Simulation summary

| Formula | System | Functional | ⟨d⟩ of the stretching bonds [Å] |
|---|---|---|---|
| α-cristobalite SiO<sub>2</sub>(101) with a single-silanol density of 4.9 nm⁻² | band of the symmetric Si-C stretch of CH3 bonded to Si (mixed with the symmetric Si-O stretch of O bonded to two Si; one mode per cell) at the reacting site before the step O-SiMe3* + MoO2Cl2 → O-MoO2Cl* + SiMe3Cl (earlier: SiMe3(NMe2) binds at O-H and loses NMe2 as HNMe2), 1.6 nm² cell | rev-vdW-DF2 | 1.871 |